Computed values

Within PBEsol, Cu2RuY8 (100) [C2/m] (8.1 Å film) is found to have a near-Fermi-level density of states (DOS, window half-width ≈ 0.2 eV) of 1.101 states/eV per atom. The (100) surface of HfNb2Ga2 [P4/mbm] (10.5 Å film) was studied in PBEsol, where its near-Fermi-level density of states (DOS, window half-width ≈ 0.2 eV) equals 1.032 states/eV per atom. Within HSE06, AlCo2Si (110) [Fm-3m] (3.9 Å film) is found to have a near-Fermi-level density of states (DOS, window half-width ≈ 0.2 eV) of 0.195 states/eV per atom, a spin polarization near the Fermi level of 29.61 % and a maximum atom-resolved spin moment of 1.534 μ_B. Within PBEsol, a (0001) surface slab of AlCuMg2 (about 13 Å thick (on the ordered crystal's own axes), with Ca for the outermost Mg) is found to have a near-Fermi-level density of states (DOS, window half-width ≈ 0.2 eV) of 0.509 states/eV per atom. SnIn2Ag8 (001) [C2/m] (12.7 Å film) was studied in HSE06, where its near-Fermi-level density of states (DOS, window half-width ≈ 0.2 eV) equals 0.292 states/eV per atom. Within HSE06, Hf2PdAu3 [P4mm] is found to have a near-Fermi-level density of states (DOS, window half-width ≈ 0.2 eV) of 0.192 states/eV per atom. Nb5Ti (100) [Cmmm] (6.9 Å film) was studied in r2SCAN, where its near-Fermi-level density of states (DOS, window half-width ≈ 0.2 eV) equals 1.316 states/eV per atom. Within HSE06, AlRh2Sc3 (110) [P4/mmm] (9.1 Å film) (remark: doubtful) is found to have a near-Fermi-level density of states (DOS, window half-width ≈ 0.2 eV) of 0.539 states/eV per atom. Sb3Se4 [R-3m] was studied in r2SCAN+rVV10, where its near-Fermi-level density of states (DOS, window half-width ≈ 0.2 eV) equals 0.406 states/eV per atom. The (100) surface of SrAuIn [Pnma] (15.3 Å film) was studied in HSE12s, where its near-Fermi-level density of states (DOS, window half-width ≈ 0.2 eV) equals 0.509 states/eV per atom. Within LDA, RuTa2 (110) [P4/mmm] (4.5 Å film) (remark: doubtful) is found to have a near-Fermi-level density of states (DOS, window half-width ≈ 0.2 eV) of 1.039 states/eV per atom. Within PBEsol, Al6NiRh3 (11-20) [P3m1] (8.2 Å film) (remark: doubtful) is found to have a near-Fermi-level density of states (DOS, window half-width ≈ 0.2 eV) of 0.539 states/eV per atom.